Compound & Symmetry & Method & Result \\
\hline
GdBiO$_4$ & P2$_1$/c & DFT-r2SCAN & C46 5.4 GPa \\
Rh$_3$Ir$_7$ & C2/m & DFT-r2SCAN & C11 649 GPa; C12 237 GPa; C13 166 GPa; C22 580 GPa; C23 236 GPa; C33 651 GPa \\
FeAlW$_2$O$_8$ & P$\bar{1}$ & r2SCAN+U & C44 108 GPa; C55 135 GPa; C66 98.1 GPa; C14 0.3 GPa; C15 4.2 GPa; C16 -20.0 GPa \\
Ru$_4$O$_3$F$_9$ & P1 & DFT-r2SCAN & C44 75.0 GPa; C55 74.0 GPa; C66 52.1 GPa; C14 -39.6 GPa; C15 5.9 GPa; C16 -4.5 GPa \\
Fe$_2$Ni$_8$Rh & C2/m & DFT-r2SCAN & C44 143 GPa; C55 68.5 GPa; C66 144 GPa; C15 -23.8 GPa; C25 5.3 GPa; C35 25.1 GPa \\
Ba$_7$Pd(BO$_3$)$_6$ & R$\bar{3}$ & DFT-r2SCAN & C11 100 GPa; C12 38.6 GPa; C13 60.4 GPa; C33 138 GPa; C44 32.0 GPa; C14 -0.4 GPa \\
C$_3$H$_9$N$_9$O$_2$ & P2$_1$ & r2SCAN+rVV10 & C46 -0.9 GPa \\
Zr$_{13}$S$_{24}$ & P$\bar{1}$ & DFT-r2SCAN & C24 19.9 GPa; C25 -2.8 GPa; C26 -19.7 GPa; C34 16.8 GPa; C35 23.9 GPa; C36 2.3 GPa \\